reaction MoCp(CO)2(NO)* → Mo(CO)2(NO)* + (Cp)* on Mo(321) precovered with 6.6 CO per nm², surface cell area 1.67 nm² / harmonic transition-state theory on rev-vdW-DF2 (remark: this method missed its lab check on clean surfaces' barriers; the layer rearranges into a higher form than its reference, and a lower one may exist; only an estimate, as no saddle converged; may be too fast, as any rise to the separated fragments isn't counted) / lg(k_fwd/s⁻¹) at 200 °C -24.6 / lg(k_fwd/s⁻¹) at 300 °C -17.9 / lg(k_fwd/s⁻¹) at 400 °C -13.2 / base-10 logarithm of the reaction probability per incident gas molecule at 300 °C, if not blocked by the layer 0.0
CH3CHCHC* → CH2CHCHC* + H* on Al/Ru-terminated RuAl(110) / harmonic transition-state theory on r2SCAN+rVV10//rev-vdW-DF2 (remark: the same calculation in rev-vdW-DF2 missed its lab check on barriers; the slab's lower magnetic state isn't used) / lg(k_fwd/s⁻¹) at 200 °C 8.4 / lg(k_fwd/s⁻¹) at 300 °C 9.0 / lg(k_fwd/s⁻¹) at 400 °C 9.4 / log10 of the reverse reaction rate per site in s⁻¹ at unit coverages and 300 °C 6.9
InGaZnO4 (P2/m), Zn on Ga's site next to a vacancy of Ga, with its cations ordered, net spin 1 μB at charge -1 and 0 μB at charge -2 / DD-r2SCAN (remark: one charge is never the lowest (negative U); the spin is unsure; the pair isn't bound at some charges) / E(−/2−) - E_VBM 2.89 eV / E_CBM - E(−/2−) 1.19 eV
interstitial O at the Σ3 (112)[1-10] symmetric tilt grain boundary in L12 Al3Sc, 0.61 solute atoms per nm² / r2SCAN / closest O-Al approach 1.82 Å / closest O-Sc approach 2.08 Å / solute-induced expansion normal to the boundary (relative to the clean boundary) 0.06 Å
amorphous In-Zn oxide (In:Zn = 5:1), O atom (neighbours Zn at 1.92 Å (which has 4 O), In at 2.12 Å (5 O), In at 2.20 Å (6 O)), defect-free, quenched sample 3, 1 eV broadening, energy scale calibrated to ZnO's measured peak / r2SCAN with half a core hole (remark: not checked against measurements; a learned potential made the glass) / O K-edge absorption intensity at the top of peak 1 of 2 (as a cross section) 0.87 Mb / O K-edge absorption cross section at the 2nd of 2 peaks 0.77 Mb
Q³ α-cristobalite SiO2(101) surface (4.9 SiOH nm⁻²), band of the O-H stretch of OH bonded to Si (one mode per cell) at the reacting site before the step O-SiMe3* + Sn(NMe2)4 → O-Sn(NMe2)3* + SiMe3(NMe2) (earlier: SiMe3(NMe2) binds at O-H and loses NMe2 as HNMe2), cell area 1.6 nm² / rev-vdW-DF2 (remark: such values missed their lab check in r2SCAN+rVV10) / harmonic wavenumber 3653 cm⁻¹
wurtzite BeO (P63mc), interstitial Br, at the energy minimum of the migration path / r2SCAN (remark: a rival form or path lies close; not checked against measurements) / minimum principal component of the elastic dipole tensor, charge state +1, Fermi level at the valence band maximum (positive for expansion) 29.6 eV / middle eigenvalue of the elastic dipole tensor, charge state +1, EF at the valence band maximum (positive for lattice expansion) 35.4 eV / largest principal value of the elastic dipole tensor in charge state +1 with the Fermi level at the VBM (positive for lattice expansion) 47.0 eV
amorphous indium gallium oxide with an atomic In:Ga ratio of 1:1, O atom (bonded to 1 In and 2 Ga; 2.96 Å from the defect) at interstitial H (charge +1; as a hydroxyl; nearest metals In at 2.4 Å, Ga at 2.4 Å, Ga at 2.5 Å, In at 2.6 Å and In at 3.8 Å) / r2SCAN (remark: such values missed their lab check; a learned potential made the glass) / nuclear quadrupole coupling constant C_Q of ¹⁷O 5.77 MHz / electric field gradient asymmetry parameter 0.18
(0001) surface of β-Si3N4 covered with NH2 (6.0 nm⁻²) and NH (6.0 nm⁻²), reaction N-H* + SiH3Cl → N-SiH3* + HCl (first ligand exchange), 1.50 nm² supercell / transition-state theory on r2SCAN+rVV10 (remark: this method missed its lab check on barriers; the products lie above the transition state) / log10 of the barrier-crossing rate in s⁻¹ per vacant site from the gas phase at 100 °C and 1 Torr 1.2 / log10 of the barrier-crossing rate in s⁻¹ per vacant site from the gas phase at 200 °C and 1 Torr 1.2 / log10 of the barrier-crossing rate in s⁻¹ per vacant site from the gas phase at 300 °C and 1 Torr 1.1 / log10 of the barrier-crossing rate in s⁻¹ per vacant site from the gas phase at 400 °C and 1 Torr 1.1 / log₁₀ of the barrier-crossing rate constant (s⁻¹) from an intermediate at 100 °C 6.6 / log₁₀ of the barrier-crossing rate constant (s⁻¹) from an intermediate at 200 °C 7.8
amorphous gallium zinc oxide with an atomic Ga:Zn ratio of 1:2, O atom (neighbours Ga at 1.86 Å (which has 4 O), Zn at 1.93 Å (4 O), Zn at 2.10 Å (4 O), Ga at 2.14 Å (3 O); 2.77 Å from the defect) at an O vacancy holding one H (charge -1; as H on metal; the missing O was bonded to 3 Ga; nearest metals Ga at 1.5 Å, Ga at 1.9 Å, Ga at 2.0 Å, Zn at 2.5 Å and Zn at 3.4 Å) / HSE06 on r2SCAN geometries (remark: such values missed their lab check; a learned potential made the glass; it may ionize in a larger cell; metals trap two of the electrons, and in HSE06 such forms are almost never as stable as charge +1) / nuclear quadrupole coupling constant C_Q of ¹⁷O -2.53 MHz / electric field gradient asymmetry parameter 0.56
zinc-blende ZnS, interstitial Co, at the energy minimum of the migration path / HSE06 (remark: not checked against measurements) / trace of the relaxation volume tensor for q = +1, EF at the VBM 8.4 Å^3 / V_rel (q = +1, EF = CBM) 18.5 Å^3
amorphous In2O3, O atom (bonded to 4 In at 2.11 to 2.18 Å), defect-free, quenched sample 5 / HSE06 on r2SCAN geometries (remark: such values missed their lab check; a learned potential made the glass) / nuclear quadrupole coupling constant C_Q of ¹⁷O -1.22 MHz
Si2N2O (Cmc21), vacancy of O next to a vacancy of Si, in its lowest form at each charge / r2SCAN (remark: the spin is unsure; not checked against measurements) / E(0/−) - E_VBM 1.72 eV / dε(0/-1)/dP, referenced to the VBM 26 meV/GPa / pressure coefficient of the energy separation from the (0/-1) level up to the CBM 40 meV/GPa
Cl2 on non-crystalline Al2O3 with 7.2 F per nm², intact molecule, surface coverage 0.90 nm^-2 / HSE06-D3//r2SCAN+rVV10 (remark: not checked against measurements; one small patch, and a learned potential made the glass; the surface is metastable, as it has a lower form) / ΔE_ads (negative means binding) -0.52 eV
initially bare Al(100), then modified (added Cl: 3.1 per nm²), recoil ejection of AlCl from the surface, kick along the outward normal to the group fragment of 1 Al and 1 Cl as a whole with ligands that it shared with its neighbours, which has 6 Al-Al and 1 Cl-Al bonds to the surface and whose Al lies 3.98 Å below the highest atom, 1.27 nm² cell at 0 K, one trajectory after a recoil of 4.351 eV / r2SCAN molecular dynamics / kinetic energy of the fragment of 1 Al and 1 Cl along the normal (at 15.17 fs) 3.85 eV / kinetic energy of the fragment of 1 Al and 1 Cl along the normal (at 31.4 fs) 2.98 eV / kinetic energy of the fragment of 1 Al and 1 Cl along the normal (at 49.19 fs) 2.22 eV / kinetic energy of the fragment of 1 Al and 1 Cl along the normal (at 67.57 fs) 1.65 eV / kinetic energy of the fragment of 1 Al and 1 Cl along the normal (at 93.01 fs) 1.14 eV / kinetic energy of the fragment of 1 Al and 1 Cl along the normal (at 120.28 fs) 0.76 eV
a single Pt adatom at an A step (with a square microfacet) of Pd(111) / transition-state theory on PBEsol (remark: the same calculation in r2SCAN+rVV10 missed its lab check on barriers; the adatom is metastable, as it's lower once it enters or rearranges the surface) / periphery-diffusion hopping rate per path along the foot of the step at 25 °C 7.8 s⁻¹ / periphery-diffusion hopping rate per path along the foot of the step at 100 °C 1600 s⁻¹ / periphery-diffusion hopping rate per path along the foot of the step at 250 °C 730000 s⁻¹ / periphery-diffusion hopping rate per path along the foot of the step at 400 °C 2.1e+07 s⁻¹
TiSi2 (Cmcm), vacancy-mediated Sb diffusion, replacing silicon, paired with a silicon vacancy, with a < c < b / r2SCAN / q_Bader(Sb) at the transition state -0.46 e / magnetic moment of Sb at the transition state 0 μB / V_rel (saddle point) 6.3 Å^3 / closest Sb-Si contact in the saddle-point configuration 2.64 Å / closest Sb-Ti contact in the saddle-point configuration 2.69 Å
gas-phase dissociative ionization e⁻ + Ti(MeCp)H3 → TiH3 + MeCp⁺ + 2 e⁻ / ωB97M-V//ωB97X-D3(BJ) (remark: not checked against measurements; unsure, as CCSD(T) disagrees; a ground state's spin is unsure) / thermochemical onset at 0 K 11.79 eV
vacancy-compensated Er-doped Pca2₁ ZrO2, Er on 6.25% of cation sites and vacancies on 1.56% of O sites, (111) thin film, in-plane biaxial strain +2%, one Zr30Er2O63 quasirandom supercell, homogeneous ferroelectric switching along the Pbcm path in which O²⁻ penetrates the cation planes / r2SCAN+rVV10 (remark: 4f levels left out) / transition-state volume per cation 34.43 Å^3 / computed electronic band gap (at the transition state) 3.7 eV
amorphous HfO2 film on amorphous In2O3, added S atom (bonded to 1 O at 1.64 Å, 1 In at 2.69 Å and 2 Hf at 2.71 to 2.74 Å; 2.6 Å into the amorphous HfO2 from the interface) at an O vacancy with added S (charge +2; 2.6 Å into the amorphous HfO2 from the interface) in a stack / HSE06 ΔSCF (remark: atoms' shifts narrowly missed their lab check; one small model of the interface; includes a wider rearrangement of the stack) / S 2p3/2 BE vs. amorphous In2O3 VBM (calibrated to one measured line) 161.01 eV
gas-phase ligand exchange WOF4 + Al(N(CH3)2)3 → WO(N(CH3)2)F3 + Al(N(CH3)2)2F / ωB97X-D3(BJ) / change in entropy from reactants to products at 298 K and 1 bar 33.5 J/(mol K) / ΣZPE(products) − ΣZPE(reactants) 0.1 kJ mol⁻¹
a-HfO2 (6.7 F/nm²), surface Hf atom (bonded to 5 O and F, and to Cl of the adsorbate; 3.3 Å below the adsorbate-free surface's top heavy atom) beside intact adsorbed BCl3, surface coverage 0.84 nm⁻² / PBEsol ΔSCF on r2SCAN+rVV10 geometries (remark: its lab check passed, but had no case like this; one small patch, and a learned potential made the glass; the surface is metastable, as it has a lower form; its calibration, in a metal, may not carry over; less sure for a transition metal in a compound) / binding energy Eb of the hafnium 4f7/2 level with respect to the vacuum level of the surface without adsorbates (calibrated to one measured line) 22.32 eV
fluorinated MgO(111), with 13.1 F per nm², reaction Mg* + 2 F* + 2 HCl(g) → Mg vacancy + MgCl2(g) + 2 HF(g) at a top Mg atom (originally bonded to 3 O and 3 F), 1.22 nm² surface cell / ωB97M-V//r2SCAN+rVV10 (remark: r2SCAN+rVV10 missed its lab check on which materials etch) / overall reaction energy per atom removed 6.55 eV
amorphous oxide with a metal composition of In:Ga:Zn = 10:1:1, O atom (bonded to 3 In; to 3 In and 1 Ga without the defect; 2.04 Å from the defect) at an O vacancy (charge +2; the missing O was bonded to 2 In and 2 Zn; nearest metals Zn at 2.2 Å, In at 2.3 Å, In at 2.5 Å, Zn at 2.5 Å and In at 3.4 Å) / r2SCAN (remark: such values missed their lab check; a learned potential made the glass) / nuclear quadrupole coupling constant C_Q of ¹⁷O 5.60 MHz / electric field gradient asymmetry parameter 0.24